crystal  space group  system  functional  result
Li2SiF6  P-3m1  -  r2SCAN, of the electrons alone, at long wavelengths  real part of the refractive index 1.272; refractive index anisotropy (Δn) 0.013
LuThSe4  No. 99  -  DFT (r2SCAN)  root-mean-square band velocity at EF 6.83 10⁵ m/s; largest minus smallest plasma energy calculated with r2SCAN 4.29 eV
Ga4SnTeSe3  No. 62  -  r2SCAN+rVV10  static relative permittivity εs entering the polaron model 11.7
InHfS2  No. 166  wavelength: 633, thickness: 10  DFT (PBEsol)  minimum plasma energy over polarizations 1.71 eV; optical transmission window width above the lowest-energy plasmon 0.00 eV; reflectance at 633 nm 27 %; localised surface plasmon Q factor (−ε1/ε2) for 633 nm light 0.00; lightness in CIE L*a*b* colour space 67; a* -9